{"formula": "H2(ads) → 2 H(ads) on Al-terminated Al3Ta(110), Cl precoverage 8.6 nm⁻²", "case": "supercell area of 1.4 nm²", "xc": "RPBE//rev-vdW-DF2", "remark": "the layer has a lower arrangement that the search missed; the surface itself rearranges; may include a further rebuilding of the surface; the saddle is mainly another motion than the bond's breaking", "energy of the activated complex relative to the reactant in the gas phase [eV]": 0.98}
{"formula": "SiClF3 adsorbed on Si-terminated tetragonal WSi2(112) precovered with 9.6 F per nm²", "case": "1.24 nm² cell", "xc": "rev-vdW-DF2", "remark": "this method missed its lab check on clean surfaces; the surface itself rearranges; may include a further rebuilding of the surface", "energy of adsorption (negative = exothermic) [eV]": -0.37, "change in adsorbate binding energy from the clean surface (positive = weakened, negative = strengthened) [eV]": -0.09}
{"formula": "beta-Ga2O3", "sg": "C2/m", "case": "interstitial Li atom next to a Ca dopant on a Ga site, charge +1, spin 1/2, on the Ga site with 6 O at a mean 2.00 Å, about C1 symmetry, nucleus: O with 3 Ga at 1.86 to 1.95 Å, 2.77 Å from the atom with the most spin", "xc": "r2SCAN on HSE06 geometries", "¹⁷O nuclear quadrupole coupling e²Qq/h [MHz]": 6.26, "atomic spin population (Voronoi partitioning) [electrons]": 0.055}
{"formula": "an extra V atom in amorphous W39Si23N38", "case": "relaxed from the largest voids, mean over sites", "xc": "RPBE on r2SCAN geometries", "remark": "the same calculation in r2SCAN missed its lab check; a learned potential made the glass; the glass settled further at some sites; single hops understate the barrier to diffusion", "lowest single-hop migration barrier [eV]": 1.41, "E_sol at the TS of the minimum-barrier hop (vs. bulk V) [eV]": 1.06}
{"formula": "CuAl2", "sg": "I4/mcm", "case": "unsupported (101) film with a thickness of 1.12 nm, made, 18 atomic planes, both sides ending in Al 0.34 Å above the adjacent Cu plane as cut, ordered Cl overlayer adsorbed on the upper side at 4.3 atoms nm⁻², current in the [1-1-1] direction at 300 K", "xc": "RPBE on rescaled r2SCAN geometries", "remark": "not checked against measurements", "Sharvin conductance per width GSh/W at a Fermi-level offset of -0.2 eV [G₀/nm]": 7.93, "Sharvin conductance per width GSh/W at a Fermi-level offset of -0.1 eV [G₀/nm]": 7.23, "Sharvin conductance per width GSh/W at a Fermi-level offset of +0.1 eV [G₀/nm]": 6.40, "Sharvin conductance per width GSh/W at a Fermi-level offset of +0.2 eV [G₀/nm]": 6.56}
{"formula": "hydroxylated monoclinic HfO2(-111) with terminal and bridging OH densities of 2.3 and 2.3 nm⁻² respectively", "case": "band of the Hf-O stretch of O bonded to Hf and Mo (mixed with the Mo-O stretch of O bonded to three Hf and Mo; the higher in wavenumber of 2 such; one mode per cell) at the reacting site after the step O-MoO2Cl* + H2O → O-MoO2(OH)* + HCl (earlier: MoO2Cl2 binds at O-H and loses Cl as HCl), 1.3 nm² surface cell", "xc": "r2SCAN+rVV10", "remark": "such values missed their lab check in r2SCAN+rVV10; the product may have lower forms", "wave number (harmonic) [1/cm]": 503}
{"formula": "Sn monomer at a close-packed step on Rh(100)", "xc": "transition-state theory on PBEsol", "remark": "the same calculation in r2SCAN+rVV10 missed its lab check on barriers; the prefactor is assumed, and may be tenfold off", "interlayer mass-transport rate per path, exchange mechanism, downward, at 25 °C [s⁻¹]": 3.2e-12, "interlayer mass-transport rate per path, exchange mechanism, downward, at 100 °C [s⁻¹]": 2.1e-07, "interlayer mass-transport rate per path, exchange mechanism, downward, at 250 °C [s⁻¹]": 0.064, "interlayer mass-transport rate per path, exchange mechanism, downward, at 400 °C [s⁻¹]": 70}
{"formula": "wurtzite AlN", "sg": "P63mc", "case": "Pt dopant on an Al site, spin magnetic moments of 3 and 2 μB in charge states 0 and -1, respectively", "xc": "r²SCAN", "remark": "such barriers missed their lab check, and real ones can be far lower", "activation barrier for capture of an electron at charge 0, Marcus model [eV]": 1.46, "classical thermal barrier for hole capture from the 1D configuration-coordinate model, starting charge state -1 [eV]": 1.35, "Marcus barrier for hole capture in charge state -1 [eV]": 1.24}
{"formula": "amorphous Al2O3 film with TaN(001) top and bottom electrodes and 4.8 × 10¹⁴ cm⁻² of extra oxygen", "case": "O atom (bonded to 3 Al at 1.77 to 2.11 Å; 2.1 Å from the defect's centre; 3.4 Å into the amorphous Al2O3 from the electrode's outer plane) at an O vacancy (2.0 Å into the amorphous Al2O3 from the electrode's outer plane) in a stack", "xc": "PBEsol ΔSCF on r2SCAN geometries", "remark": "atoms' shifts narrowly missed their lab check; one small model of the interface; the stack has a lower, rebuilt form; includes a wider rearrangement of the stack", "ΔEB(O 1s) relative to the same atom in the defect-free system [eV]": 0.35, "O 1s core-level shift in the initial-state approximation, with respect to the same atom in the absence of the defect [eV]": 0.53, "contribution of final-state screening to the oxygen 1s XPS shift compared with the same atom without the defect [eV]": -0.18}
{"formula": "rutile (TiO2)", "case": "Os dopant on a Ti site, charge +2, spin 1, about C2h symmetry, nucleus: Os with 6 O at 1.87 to 1.95 Å, part of the defect and with the most spin", "xc": "DD-PBE0 on HSE06 geometries", "remark": "transition-metal guests' couplings missed their lab check; the orbital term is left out, and may be large; the isotropic part lacks core polarization", "¹⁸⁹Os anisotropic hyperfine parameter b (A∥ = a + 2b) [MHz]": 37.0}
{"formula": "oxidation of the Si–Si bond in the silicon cluster model Si(SiH3)F2-SiH3 by HO2⁻ in aqueous solution", "case": "6 extra explicit H2O, [etchant] = 1 M, multistep oxidation pathway", "xc": "PBE0-D3(BJ)/SMD//B3LYP-D4", "remark": "this method missed its lab check; no saddle was found, so a constrained structure stands in for it", "free energy of the Si–O bond-forming transition state TS1 relative to the isolated reactants at 25 °C [kJ mol⁻¹]": 24.2}
{"formula": "diamond cubic Si", "case": "single vacancy next to Te at a substitutional site, charge 0, spin 1, about C3v symmetry, nucleus: Si with 4 Si at 2.36 to 2.37 Å, 3.97 Å from the atom with the most spin, mean of 6 alike", "xc": "HSE", "remark": "the ground state is unsure; the isotropic part lacks core polarization", "²⁹Si A-tensor principal component of least magnitude [MHz]": -9.30, "²⁹Si principal hyperfine coupling constant (intermediate in magnitude) [MHz]": -9.61, "²⁹Si principal hyperfine coupling constant of largest magnitude [MHz]": -15.8}
{"formula": "aqueous conversion of [Sc(C4H3O6)(H2O)4] (distorted capped trigonal prismatic, singlet, ligand bound by 1 alcohol O and 2 carboxyl O, protonated at alcohol O) to [Sc(C4H4O6)(OH)(H2O)2] (octahedral, singlet, ligand bound by 1 alcohol OH and 2 carboxyl O, protonated at alcohol O and coordinated alcohol O)", "case": "balanced by liquid water; ligand, in any protonation state: L-tartrate", "xc": "PBE0-D3(BJ)/SMD//B3LYP-D4 with no outer waters", "remark": "not checked against measurements", "change in standard Gibbs free energy at 25 °C [kJ mol⁻¹]": -4.0}
{"formula": "Nb(CH3)3Cl2 + HCOOH → Nb(HCOO)(CH3)3Cl + HCl protolysis transition state in the gas phase", "case": "via the spin-singlet route", "xc": "ωB97X-D3(BJ)", "r_H–Cl (forming bond) [Å]": 1.44, "Mayer bond order between the bond-forming H and Cl atoms": 0.67}
{"formula": "layered hexagonal phase of GaN containing beryllium at 12.5% and titanium at 12.5% of the cation sites, constrained to stay flat", "case": "0 GPa, Ga36Be6Ti6N48 quasirandom supercell, single configuration", "xc": "GGA-PBEsol", "remark": "not checked against measurements", "energy above the wurtzite phase [meV per formula unit]": 316.8}
{"formula": "O_i at the a-SiO2/a-InGaZnO4 interface (model no. 2)", "case": "4.0 Å into the amorphous InGaZnO4 from interface 2, bonded to 2 In + 1 Zn at charge +1, bonded to 2 In + 1 Zn at charge -2, Fermi level at the VBM of amorphous InGaZnO4, against O2 molecules", "xc": "r²SCAN", "remark": "one site in one model; the defect moves or rebonds away from this site; not converged with the cell's size; its depth differs with its charge; not checked against measurements", "ΔEf, charge state -1 [eV]": 1.74}